First-principles data

According to r2SCAN+U, CsNpVBr6 [No. 149] has an E_hull of 50 meV atom⁻¹ and a density of 4.06 g/cm³.